Calculated properties

PBEsol run on AgCu₅ (P4/mmm, tetragonal), under 5 GPa pressure finished: lowest optical phonon at the zone centre (negative if imaginary) = 87.99 cm⁻¹
SevenNet-l3i5 (machine-learned potential) run on CaCd₄Se₄Te (Cm, monoclinic) finished: bulk modulus = 54 GPa
rSCAN run on PbWF₆ (Fm3̄m, cubic) finished: energy of formation = -2.4 eV per atom
PET-OMAD-S+D3(BJ) (machine-learned potential) run on ordered Hf₀.₇₅Zr₀.₂₅O₂ (C2/m, monoclinic) finished: mean lattice thermal conductivity at 300 K = 13.64 W/(m K), mean lattice thermal conductivity at 300 K with a single isotope of each element = 13.72 W/(m K)